Q: What does r²SCAN give for SrSi(BO$_{3}$)$_{2}$ (I-42d)?
A: The density ρ is 3.24 g/cm³, the energy above the lowest-energy combination of other phases is 89 meV per atom and the E$_{coh}$ is 6.48 eV per atom.

Q: What does r²SCAN give for Li$_{2}$SrF$_{4}$ (I422)?
A: The density ρ is 3.39 g/cm³, the energy above the lowest-energy combination of other phases is 127 meV per atom and the E$_{coh}$ is 4.71 eV per atom.

Task: estimate the r²SCAN+rVV10 result for MnBiAsO (P4/nmm).
Answer: density ρ 8.21 g/cm³, energy above the lowest-energy combination of other phases 263 meV per atom and E$_{coh}$ 3.72 eV per atom

Task: estimate the r²SCAN+U result for CrVO$_{3}$ (Cmcm).
Answer: density ρ 4.81 g/cm³ and energy above the lowest-energy combination of other phases 219 meV per atom

Task: estimate the PBE result for BaAc2O4 (I-42d).
Answer: density ρ 8.65 g/cm³, energy above the lowest-energy combination of other phases 109 meV per atom and E$_{coh}$ 6.08 eV per atom

Task: estimate the r²SCAN result for ThFe$_{2}$Ge$_{2}$ (I4/mmm).
Answer: density ρ 9.12 g/cm³, E$_{coh}$ 5.03 eV per atom and Fermi-level density of states 0.39 per eV per atom

Task: estimate the r²SCAN result for LiSrFeAs$_{2}$ (P3m1).
Answer: density ρ 4.49 g/cm³, energy above the lowest-energy combination of other phases 102 meV per atom and E$_{coh}$ 3.47 eV per atom

Task: estimate the r²SCAN result for FeCoB (P4/mbm).
Answer: density ρ 7.84 g/cm³, energy above the lowest-energy combination of other phases 48 meV per atom, E$_{coh}$ 5.40 eV per atom and Fermi-level density of states 0.68 per eV per atom